Sn<sub>3</sub>HfLa (P6<sub>3</sub>/mmc) / r²SCAN / Re(ε) at 633 nm: 5.0 / imaginary permittivity ε″ at 633 nm: 30
Tl3Mg2Cl7 (Cmmm) / r²SCAN with spin–orbit coupling / hole-band spin splitting: 0.00 meV / valence-band spin-splitting constant: 0.00 eV Å / CB spin splitting: 0.00 meV / CB spin-splitting coefficient α: 0.00 eV Å
SnTlCaNa (F-43m) / r²SCAN / average Bader charge of Na: 0.79 e / average Bader charge of Ca: 1.33 e / average Bader charge of Tl: -0.59 e / average Bader charge of Sn: -1.53 e
Sn<sub>2</sub>GaAgBa (I-4m2), 119Sn nuclear gamma resonance (NGR) spectrum / r²SCAN / isomer shift at Sn nuclei (CaSnO<sub>3</sub> or SnO<sub>2</sub> standard): 1.98 mm/s / quadrupole splitting ΔE<sub>Q</sub> of Sn: 1.07 mm/s / Sn-site V<sub>zz</sub>: -12.9 ×10²¹ V/m² / Sn quadrupolar asymmetry parameter η<sub>Q</sub>: 0.05